Calculated properties

When unstrained TiSe2 (hexagonal, P-3m1) is measured, the density is 5.26 g/cm³. r2SCAN gives TiSe<sub>2</sub> (titanium(IV) selenide) (space group Pbcn, No. 60) (-2.4% (001) biaxial strain) a lattice constant a of 5.590 Å, a lattice constant b of 7.205 Å, a lattice constant c of 6.361 Å, a density of 5.336 g/cm³, a mean distance to the nearest neighbour of 2.456 Å and a shortest distance from Ti to its first shell of neighbours of 2.456 Å.
Experimentally, SnTe (rock salt, Fm-3m) has a density of 6.44 g/cm³ (300 K). r2SCAN+rVV10 gives SnTe (stannous telluride) (space group Pnma, No. 62) a lattice constant a of 12.24 Å, a lattice constant b of 4.420 Å, a lattice constant c of 4.772 Å, a density of 6.338 g/cm³, a mean distance to the nearest neighbour of 2.947 Å and a shortest distance from Sn to its first shell of neighbours of 2.947 Å.